Within r2SCAN+rVV10, Ba2Ag5AsSe5S (space group Cm) is found to have an effective mass of electrons of 0.51 m_e.